Simulation summary

Crystal; System; Functional; Remark; ²⁹Si principal hyperfine coupling constant (smallest in magnitude) [MHz]; ²⁹Si principal hyperfine coupling constant (intermediate in magnitude) [MHz]; ²⁹Si A-tensor eigenvalue of greatest magnitude [MHz]
Si; complex of Ge at a substitutional site and C at an interstitial site, charge -1, spin 1/2, about Cs symmetry, nucleus: Si with 4 Si at 2.36 to 2.43 Å, 5.72 Å from the atom with the most spin; DFT-HSE06; the isotropic part lacks core polarization; -68.0; -68.4; -79.4